Computed values

[PET-MAD-S 1.6 (machine-learned potential)] MgCu₇S₅Se₃ (P3m1, #156), +0.5% equibiaxial strain in (0001): mean atomic volume = 19 A^3/atom
[DFT-PBEsol] SnSi₈C (R3m, #160): elastic tensor component C33 = 204.6 GPa, elastic tensor component C44 = 44.83 GPa, ν_VRH = 0.289, Vickers hardness predicted by an empirical model = 6.560 GPa, polycrystalline P-wave velocity = 6.897 km/s, polycrystalline transverse sound velocity = 3.759 km/s
[DFT-r2SCAN] Be8CoIrAl2 (P-4m2), -0.5% uniaxial strain along [100]: calculated Eg = 0.5 eV
[r2SCAN+D3(BJ)] SbNO2H6 (Cmmm) (remark: doubtful): mean atomic volume = 10 A^3/atom
[HSE12s] Au-Zn-In compound Au₂ZnIn₃ (Pn3̄m, #224): mean atomic volume = 22 A^3/atom
[SOGGA] Ti-Pd compound Ti₃Pd₁₃ (P6̄m2, #187): average DOS within approximately ±0.4 eV of the Fermi level = 0.791 states/eV per atom
[DFT-PBEsol] Sc-Pd-Li-Al compound ScPdLiAl (I4̄m2, #119): elastic tensor component C44 = 63.30 GPa, ν_VRH = 0.286, polycrystalline P-wave velocity = 5.756 km/s, polycrystalline transverse sound velocity = 3.150 km/s, Debye temperature (elastic) = 417.9 K
[DFT-PBEsol] Ti5In (Cmmm): average DOS within approximately ±0.2 eV of the Fermi level = 1.344 states/eV per atom
[DFT-r2SCAN] Hg₂ZnSSe₂ (Cmc2₁, #36) (remark: doubtful: the gap is so narrow that the bands may be inverted): harmonic mean of the directional hole effective masses = 0.077 m_0
[SCAN0] TlGaSSe (P6₃mc, #186), [112̄0] axis strained uniaxially by +1.2%: calculated direct gap Eg,dir = 1.671 eV
[DFT-PBEsol] hafnium tungsten nitride Hf₃WN₆ (Cmc2₁, #36): mean atomic volume = 12 A^3/atom
[HSE06+D3(BJ)] C₂₀H₈N₂S₄ (P2₁, #4), at 3 GPa: calculated direct gap Eg,dir = 2.345 eV, harmonic mean of the directional hole effective masses = 1.411 m_0